First-principles data

With ωB97M-V without VV10//ωB97X-D3(BJ), we obtain for gaseous SeH(SH) (name: hydrido(sulfanyl)selenium) (remark: not checked against measurements) a static isotropic electronic polarizability α_iso of 7.66 Å^3.

Calculations on the step along [0-11] (that of faces tilted towards (100)) on the (211) surface of Mo (space group Im-3m) (unreconstructed, one layer high, from the vicinal (311) surface with terraces 7.2 Å wide, for the Mo atom with 10 neighbours within 3.25 Å) with PBEsol yield a z − z_bulk (z along the outward normal of the vicinal surface) of -0.11 Å, an average change from bulk in the lengths of bonds to neighboring atoms of -1.4 % and an occupied d-band center relative to the Fermi level of -2.14 eV.

Calculations on the Σ13 (31-40) twin boundary in WC-type WC with r²SCAN (remark: not checked against measurements) yield an interfacial energy of the grain boundary of 3.315 J/m2 and an excess volume per unit area of 0.16 Å.

With harmonic transition-state theory on optB88-vdW//rev-vdW-DF2, we obtain for the dissociation of adsorbed SiH3F into adsorbed SiH3 and F on W(110) (remark: the same calculation in rev-vdW-DF2 missed its lab check on barriers; it probably has a faster way to split) a 200 °C forward rate constant, log10(k/s⁻¹) of 6.4, a 300 °C forward rate constant, log10(k/s⁻¹) of 7.5, a 400 °C forward rate constant, log10(k/s⁻¹) of 8.3, a log10 of the reverse rate coefficient in s⁻¹ per surface site at 300 °C, for unit coverages of the reacting species of 9.5 and a log10 of the reactive uptake coefficient per gas-surface collision at T = 300 °C of 0.0.

Calculations on a Ga atom (neighbours O at 1.93, 1.94, 1.98 and 1.98 Å; H at 1.74 Å; nearest metal In at 3.12 Å; 1.58 Å from the defect) at an O vacancy holding one H (charge +1; as H on metal; the missing O was bonded to 2 In and 1 Ga; nearest metals Ga at 1.6 Å, In at 2.2 Å, In at 2.6 Å, In at 3.2 Å and In at 3.6 Å) in amorphous In-Ga-Zn oxide (In:Ga:Zn = 3:1:1) with HSE06 on r2SCAN geometries (remark: such values missed their lab check; a learned potential made the glass) yield a C_Q(⁷¹Ga) of 13.2 MHz and an electric-field-gradient (EFG) asymmetry η of 0.39.

Calculations on the reaction Si-O + NH3 → Si-NH2 + H-O of one molecule with one Si-O bond in SiO2 glass (for one representative 1.61 Å Si–O bond, attacked Si coordinated by 4 O, leaving O by 2 Si, Si–O–Si angle 158°) with r2SCAN on r2SCAN+rVV10 geometries (remark: barely checked against measurements; a learned potential made the glass; other bonds change too; probably about 0.2 eV too low, to judge by coupled cluster on molecules; includes the molecule's move from another atom, where it may react more easily) yield an activation barrier ΔE‡ referenced to the molecule's most stable precursor state at the bond of 2.33 eV.

Calculations on the reaction [C2H3O2]* + RuCpEt(CO)2 → [C2H3O2]Ru(C5H5)Et(CO)* + CO (RuCpEt(CO)2 = dicarbonyl(cyclopentadienyl)(ethyl)ruthenium) at a full inhibitor layer of acetic acid (bound by AcOH → C2H3O2* + ½ H2; 7.6 per nm²) on bare (0001) face of ruthenium (1.57 nm² surface unit cell) with rev-vdW-DF2//r2SCAN+rVV10 (remark: not checked against measurements; a higher saddle may lie on the way; an unconfirmed saddle) yield a transition-state level, with the zero of energy at the separated reactants of 2.72 eV and an E_a from the adsorbed state of 3.12 eV.

Calculations on an isolated pair of neutral Ca and Zn atoms (lowest electronic state found, spin-unrestricted) with scalar-relativistic r2SCAN yield an expectation value of S² at a separation of 0.2 Å of 6.01, an expectation value of S² at a separation of 0.25 Å of 2.01, an expectation value of S² at a separation of 0.3 Å of 2.01, an expectation value of S² at a separation of 0.35 Å of 0.00, an expectation value of S² at a separation of 0.4 Å of 0.00 and an expectation value of S² at a separation of 0.45 Å of 0.00.

Calculations on the gas-phase dissociation CoCl2(NCMe)⁺ → CoCl2 + MeCN⁺ (NCMe: acetonitrile) with ωB97M-V//ωB97X-D3(BJ) (remark: not checked against measurements) yield a reaction energy for dissociation at 0 K of 3.68 eV.

Calculations on the decomposition of adsorbed SiHN(C(CH3)(NCH3))(CH3) to adsorbed SiN(C(CH3)(NCH3))(CH3) and an adsorbed hydrogen atom on the silicon-terminated (011) surface of IrSi (indexed with b < a < c) with r2SCAN+rVV10//rev-vdW-DF2 (remark: the same calculation in rev-vdW-DF2 missed its lab check) yield a barrier height from the adsorbed reactant to the transition state of 0.68 eV.

Calculations on interstitial O in amorphous In-Ga-Zn-O with an In:Ga:Zn atomic ratio of 4:1:1 (at a site where it rests at charge 0 as a peroxide ion, with O bonded to In at 2.22 Å, In at 2.30 Å, In at 2.30 Å, and O bonded to In at 2.16 Å, In at 2.17 Å, Fermi level at the conduction band minimum, against ½O2) with r²SCAN (remark: a learned potential made the glass; not checked against measurements, and a related check on crystals missed; a single hole may be bound too weakly; one site in one model; includes a lasting rearrangement of the glass) yield a charged-state formation energy (q = -1) of 0.31 eV.

Calculations on the reaction Al(C2H5)2I* → Al(C2H5)I* + C2H5* on Al-terminated Al3Ta(110) with harmonic transition-state theory on r2SCAN+rVV10//rev-vdW-DF2 (remark: the same calculation in rev-vdW-DF2 missed its lab check on barriers; no saddle was found on the path) yield a 200 °C forward rate constant, log10(k/s⁻¹) of 10.6, a 300 °C forward rate constant, log10(k/s⁻¹) of 11.3, a 400 °C forward rate constant, log10(k/s⁻¹) of 11.8, a log10 of the reverse rate coefficient in s⁻¹ per surface site at 300 °C, for unit coverages of the reacting species of 13.1 and a log10 of the reactive uptake coefficient per gas-surface collision at T = 300 °C of 0.0.

With r2SCAN+rVV10 on rescaled r2SCAN geometries, we obtain for the point defect Br_i in Ir (space group Fm-3m, #225) (minimum-energy position, CN = 4 (Br–Ir), via dissociation of HBr into dissolved Br and free H2) (remark: not checked against measurements; the small cell strains the interstitial, raising its energy) a heat of solution without zero-point correction of 11.55 eV and a ΔE_sol (with r2SCAN ZPE correction) of 11.59 eV.

Calculations on the gas-phase dissociation BCl2(NMe2)⁺ → BCl(NMe2)⁺ + Cl with ωB97M-V//ωB97X-D3(BJ) (remark: not checked against measurements) yield a reaction energy for dissociation at 0 K of 2.42 eV.

With PBEsol on r2SCAN+rVV10 geometries, we obtain for a free-standing (011) slab of polar orthorhombic (Pca21) Hf0.5Zr0.5O2 with 8 cation layers (1 HCl adsorbed for every 37 Å² of each face, alternately stacked Hf and Zr planes, polar direction parallel to c) (remark: not checked against measurements; includes the effect of the field from its faces' net charge; it may have no barrier to the lower form; only metastable) a slab energy in excess of the bulk crystal and free HCl at 0 K, divided by the total area of both surfaces of 0.800 J/m2 and a ΔE vs. bulk m-phase (P21/c) and free HCl at 0 K of 289.1 meV per cation.

With transition-state theory on r2SCAN+rVV10, we obtain for tetrakis(dimethylamido)hafnium adsorbed on 4H-SiC(0001), with one OH on each top Si atom (0.98 nm² cell, gas at 10 Pa) (remark: not checked against measurements; on the hexagonally stacked one of this polytype's two terraces) a log10 of the equilibrium fractional coverage of the molecular (non-dissociated) precursor state at 250 °C, ignoring its reactions of -10.1.